DFT results

TiW5Cu2 (P-4m2)
functional: HSE12s
cell volume per atom: 15 Å3/atom

PdCrO4(100) (Cmmm, orthorhombic), slab thickness = 9.4 Å
functional: TM
work function Φ: 6.9 eV

WMo3S2Se6 (Pmm2, orthorhombic), iron dopant on a molybdenum site (Fe_{Mo}) (site 2 of 3), site fraction 1/6
functional: SevenNet-0 (machine-learned potential)
remark: doubtful: it includes the strain energy of another functional's geometry
substitutional energy: 2.0 eV

NaInTiF6 (P312, trigonal)
functional: HSE06 hybrid DFT
cell length a: 5.723 angstrom

Y2Al3Si2(001) (C2/m, monoclinic), slab thickness = 6.4 Å
functional: mBEEF
N(E) within ~0.2 eV of E_F: 0.243 states/eV per atom

SrZnGa2Sn(100) (Imm2, orthorhombic), slab thickness = 4.5 Å
functional: HSE06 hybrid DFT
work function Φ: 3.8 eV

Fe5Mn2Ni5 (C2/m, monoclinic)
functional: DFT (PBEsol)
remark: doubtful
calculated E_g: 0.0 eV

Ta3Mo(110) (Imma, orthorhombic), slab thickness = 7.9 Å
functional: r2SCAN+SOC
N(E) within ~0.2 eV of E_F: 1.063 states/eV per atom